Calculated properties

BeZn5Se2Te4 (P3m1, trigonal) by DFT-r2SCAN → hole effective mass mh* harmonically averaged over directions 0.319 m_0
Sn2S3Se (Pm, monoclinic) by HSE06+D3 → configurational energy (P-1 ordering taken as zero) 2.186 meV per atom
CoInAlSe4 (I-4, tetragonal) by SevenNet-0 (machine-learned potential) → elastic tensor component C44 19.33 GPa, Poisson's ratio from the Hill-averaged bulk and shear moduli 0.265, longitudinal acoustic velocity (polycrystalline average) 3.182 km s⁻¹, vt (polycrystal) 1.800 km s⁻¹, θD from elastic constants 201.2 K
Ti2ZrSeTe5 (P3m1, trigonal) by r²SCAN+D3(BJ) → average volume per atom 27.3 Å3/atom
GdCuSTe (R-3m), -0.5% uniaxial strain along [0001] by DFT-HSE06 → magnetic moment 1.75 Bohr magnetons per atom
CS2 (Cmce, orthorhombic), pressurized to 3 GPa by DD-r²SCANH → calculated smallest direct gap 3.912 eV
Ni6Ga2Cd (C2/m) by DFT-HSE06 (remark: doubtful: it includes the strain energy of another functional's geometry) → formation enthalpy -0.07 eV per atom
GeSb3 (R-3m, rhombohedral), lattice parameters set to SnSb3 values by MS2 → density of states within about 0.2 eV of the Fermi energy 0.524 states/eV per atom